DFT results

When a Ga vacancy near the interface of amorphous HfO2 on amorphous InGa3Zn2O8 (3.0 Å into the amorphous InGa3Zn2O8 from interface 1) is calculated with r2SCAN (remark: one site in one model; a metastable level in HSE06; the glass itself may hold the carrier; the defect moves or rebonds away from this site; includes a wider rearrangement of the stack; the same calculation in HSE06 missed its lab check), the transition level above valence band of amorphous InGa3Zn2O8 (+2/+1) is 0.38 eV.
When an O vacancy with added H near the interface of amorphous Al2O3 on amorphous InGa3Zn2O8 (2.6 Å into the amorphous InGa3Zn2O8 from interface 1) is calculated with HISS (remark: one site in one model; one charge is only metastable; the glass itself may hold the carrier; the passivant doesn't stay bonded at the defect; includes a wider rearrangement of the stack; the same calculation in HSE06 missed its lab check), the transition level above valence band of amorphous InGa3Zn2O8 (+3/+2) is 4.16 eV.